Formula	Symmetry	System	Theory	Remark	Result
VCrRuGa	F-43m	-	WC	doubtful: it includes the strain energy of another functional's geometry	ΔEf -0.23 eV per atom
Zr2CrTi2Mn	Cmcm	-	PBEsol	-	compression modulus 145 GPa
Y2Pt3Cu	P63/mmc	-	HSE06	-	density of states within about 0.4 eV of the Fermi energy 0.309 states/eV per atom
Pd4AuIn	C2/m	(010) surface plane, t_film = 5.9 Å	PBEsol	-	work function 4.98 eV
barium monouranate (BaUO4)	Pbcm	neutral missing O atom (site 2 of 3), vs. pure elements, 24 atoms/cell	SOGGA11	doubtful: it includes the strain energy of another functional's geometry	energy of formation 4.42 eV
In2Ga2SSe3	P3m1	Cl atom occupying a Se lattice site (site 4 of 6), 16.7% Cl doping	rVV10	-	cell length a 3.904 Å; c-axis lattice parameter 32.59 Å; mean dopant-site bond length (CN = 3) 2.837 Å; relative change in mean atomic volume -1.846 %
Co2ZnSi	Fm-3m	(110) surface plane, t_film = 3.9 Å	PBEsol	-	work function 4.89 eV
Nb4WAl	C2/m	-	PET-OMat-S (machine-learned potential)	-	ΔEf -0.05 eV per atom
breyite (monocalcium silicate)	-	Sr atom occupying a Ca lattice site (site 1 of 3), 1 of 6 replaced	HSE06	-	energy of substitution 0.18 eV
A15 Nb3In	-	Ta atom occupying an In lattice site, 1 of 8 replaced	HSE06	-	density of states within about 0.4 eV of the Fermi energy 0.913 states/eV per atom
Ga4NP2As	P3m1	neutral missing As atom, supercell of 32 atoms	r²SCAN	-	density of states within about 0.4 eV of the Fermi energy 0.095 states/eV per atom
Ca4Nb4Sn3Ge	Amm2	-	PET-MAD-S 1.6 (machine-learned potential)	-	ΔEf -0.41 eV per atom